Computed values

lithium monoboride in P6/mmm by r2SCAN meta-GGA -> volumetric mass density 1.29 g/cc, energy above the lowest-energy combination of other phases 129 meV/atom, energy of cohesion 3.99 eV/atom, total density of states (TDOS) at EF 0.14 per eV per atom